Calculated properties

Task: estimate the BEEF-vdW result for TiSi2 (P3212).
Answer: electronic density of states near the Fermi level (within about 0.4 eV) 0.421 states/eV per atom

Task: estimate the DFT (r2SCAN) result for rhombohedral Zr2GaC(11-20) surface (R-3m, #166) (thickness t = 9.9 Å).
Answer: E_surf 2.3 J/m²

Task: estimate the DFT (LDA) result for orthorhombic NaIn2I3(001) surface (Immm, #71) (thickness t = 14.3 Å).
Answer: E_surf 0.2 J/m²

Task: estimate the MS0 result for a neutral Pd vacancy in MgPd2Zn (I4/mmm) (32-atom cell).
Answer: electronic density of states near the Fermi level (within about 0.4 eV) 0.262 states/eV per atom

Q: What does DFT (r2SCAN) give for an aluminum dopant on an indium site in rhombohedral Pd4In3 (R-3, #148) (1 of 12 replaced)?
A: The substitution energy E_sub is -0.6 eV.

Task: estimate the hybrid DFT (HSE06) result for a strontium dopant on a potassium site (3-fold site) in orthorhombic K7NbAs4 (Pmn21, #31) (1 of 14 replaced).
Answer: substitution energy E_sub -0.1 eV

Task: estimate the r2SCAN+SOC result for a neutral Zr-on-Bi antisite in HfZrBi (I4mm) (27-atom cell, from the pure elements) (remark: doubtful: it includes the strain energy of another functional's geometry).
Answer: formation enthalpy 1.2 eV

Q: What does DFT (r2SCAN) give for hexagonal Pd3Au3Ag (P63/m, #176)?
A: The atomic volume is 16 Å³ per atom.

Task: estimate the DFT (LDA) result for hexagonal Ta2RhAl3 (P63/mmc, #194).
Answer: electronic density of states near the Fermi level (within about 0.4 eV) 0.604 states/eV per atom

Q: What does DFT-PBEsol give for tetragonal Ru2CoNi2Al5(110) surface (P4mm, #99) (thickness t = 4.2 Å)?
A: The electronic density of states near the Fermi level (within about 0.2 eV) is 1.052 states/eV per atom.

Q: What does hybrid DFT (HSE06) give for Sn3TeSeS2 (P-1)?
A: The theoretical E_gap is 0.0 eV.

Task: estimate the DFT (r2SCAN) result for W substituting for Mo in Mo3Al2C (P4132) (1 in 12) (remark: doubtful: the cell may not be fully relaxed).
Answer: electronic density of states near the Fermi level (within about 0.4 eV) 0.620 states/eV per atom